Computed values

* C4H7Cl3O (P21/c): HSE06 theoretical electronic band gap 5.21 eV
* AlGaMgSeTe3 (P1): HSE06 theoretical electronic band gap 2.39 eV
* C12H22Cl2CoN2O12 (P-1): r2SCAN+U+rVV10 theoretical electronic band gap 3.03 eV
* barium bismuth oxyborate (P21/m): HSE06 theoretical electronic band gap 3.76 eV
* BaIn2Si2 (Cmcm): HSE06 theoretical electronic band gap 0.00 eV
* Li2SrMnCl6 (R3): r2SCAN+U theoretical electronic band gap 4.94 eV
* C7H6N4Zn (C2/c): HSE06 theoretical electronic band gap 5.19 eV
* CrO8V3Zn2 (R-3): HSE06 theoretical electronic band gap 2.73 eV